{"compound": "ordered Hf0.5Ti0.5O2", "space_group": "P2_1/c, monoclinic", "system": "(11-1) surface plane", "method": "r2SCAN meta-GGA", "surface energy γ [J/m²]": 1.05}
{"compound": "chalcopyrite CdSnP2", "space_group": "I-42d", "system": "(001) surface", "method": "r2SCAN meta-GGA", "surface energy γ [J/m²]": 0.72}
{"compound": "GeSi15C16", "space_group": "P-42m", "system": "(001) surface", "method": "r2SCAN meta-GGA", "surface energy γ [J/m²]": 3.59}
{"compound": "YCu3S3", "space_group": "R-3", "system": "(10-11) surface", "method": "r2SCAN meta-GGA", "surface energy γ [J/m²]": 0.58}
{"compound": "ZnMnO2", "space_group": "Pmn21", "system": "(130) surface", "method": "r2SCAN meta-GGA", "surface energy γ [J/m²]": 1.11}
{"compound": "SrNd2Te4", "space_group": "P2/m", "system": "(111) surface", "method": "r²SCAN+rVV10", "surface energy γ [J/m²]": 0.43}
{"compound": "NiAlSi", "space_group": "F-43m", "system": "(331) surface, no spin", "method": "r2SCAN meta-GGA", "surface energy γ [J/m²]": 1.81}
{"compound": "hexagonal Pd2Ge", "system": "(10-11) surface plane", "method": "r2SCAN meta-GGA", "surface energy γ [J/m²]": 1.37}
{"compound": "Ga4SiS4", "space_group": "I-4, tetragonal", "system": "(100) surface plane", "method": "r2SCAN meta-GGA", "surface energy γ [J/m²]": 0.68}
{"compound": "CoIrSe3", "space_group": "P21/c", "system": "(001) surface, no spin", "method": "r²SCAN+rVV10", "surface energy γ [J/m²]": 0.94}
{"compound": "half-Heusler TiNiGe", "space_group": "F-43m", "system": "(111) surface, no spin", "method": "r²SCAN+rVV10", "surface energy γ [J/m²]": 2.34}
{"compound": "NbGa4O8", "space_group": "C2/m, monoclinic", "system": "(10-1) surface plane", "method": "r2SCAN meta-GGA", "surface energy γ [J/m²]": 0.87}
{"compound": "ScTlSe2", "space_group": "P6_3/mmc, hexagonal", "system": "(0001) surface plane", "method": "r2SCAN meta-GGA", "surface energy γ [J/m²]": 0.19}
{"compound": "Pb4Bi3", "space_group": "I-43d", "system": "(321) surface", "method": "r²SCAN+rVV10", "surface energy γ [J/m²]": 0.49}
{"compound": "Pt5SiSb", "space_group": "P4/mmm", "system": "(112) surface", "method": "r2SCAN meta-GGA", "surface energy γ [J/m²]": 1.30}
{"compound": "PrOs2", "space_group": "Fd-3m", "system": "(331) surface", "method": "r2SCAN meta-GGA", "remark": "perhaps lowered by a distortion", "surface energy γ [J/m²]": 1.65}
{"compound": "SnAlF5", "space_group": "P2_12_12_1, orthorhombic", "system": "(100) surface plane", "method": "r2SCAN meta-GGA", "surface energy γ [J/m²]": 0.09}
{"compound": "Cs2TeSeS", "space_group": "Cc, monoclinic", "system": "(111) surface plane", "method": "r²SCAN+rVV10", "surface energy γ [J/m²]": 0.28}
{"compound": "Na2Cd3GeTe3Se3", "space_group": "P1", "system": "(110) surface", "method": "r2SCAN meta-GGA", "surface energy γ [J/m²]": 0.25}
{"compound": "WV2Bi2Cs2O12", "space_group": "C2/c, monoclinic", "system": "(100) surface plane", "method": "DFT (PBEsol)", "surface energy γ [J/m²]": 0.27}
{"compound": "KGeNbO5", "space_group": "Pnma, orthorhombic", "system": "(001) surface plane", "method": "r²SCAN+rVV10", "surface energy γ [J/m²]": 0.41}
{"compound": "Al5CoTe3O18", "space_group": "P321, trigonal", "system": "(03-32) surface plane, treated as non-magnetic", "method": "r2SCAN meta-GGA", "surface energy γ [J/m²]": 1.69}
{"compound": "AlPtDy", "space_group": "Pnma, orthorhombic", "system": "(112) surface plane", "method": "r2SCAN meta-GGA", "surface energy γ [J/m²]": 1.49}
{"compound": "α-VNaO3", "space_group": "C2/c, monoclinic", "system": "(010) surface plane", "method": "r2SCAN meta-GGA", "surface energy γ [J/m²]": 0.40}
{"compound": "Ba8CuZnGa2N8", "space_group": "Pmmm", "system": "(210) surface", "method": "r²SCAN+rVV10", "surface energy γ [J/m²]": 0.51}
{"compound": "Ga16Co3Y4", "space_group": "P4/mmm, tetragonal", "system": "(110) surface plane, treated as non-magnetic", "method": "r2SCAN meta-GGA", "surface energy γ [J/m²]": 1.33}
{"compound": "CsRbMgCd2Te4", "space_group": "Ima2", "system": "(100) surface", "method": "r²SCAN+rVV10", "remark": "may be polar", "surface energy γ [J/m²]": 0.72}
{"compound": "K4PtHf4O12", "space_group": "P-3m1", "system": "(01-12) surface", "method": "r2SCAN meta-GGA", "remark": "may be polar", "surface energy γ [J/m²]": 1.22}
{"compound": "Te3Se3", "space_group": "R-3", "system": "(01-12) surface", "method": "r²SCAN+rVV10", "surface energy γ [J/m²]": 0.20}
{"compound": "CuAl6Ge2", "space_group": "P-62m", "system": "(11-20) surface", "method": "r2SCAN meta-GGA", "surface energy γ [J/m²]": 0.75}
{"compound": "Zn2Cu9Si2", "space_group": "I-43m, cubic", "system": "(100) surface plane", "method": "r2SCAN meta-GGA", "surface energy γ [J/m²]": 1.48}
{"compound": "NbTlSe3", "space_group": "Cmc2_1, orthorhombic", "system": "(021) surface plane", "method": "r²SCAN+rVV10", "surface energy γ [J/m²]": 0.32}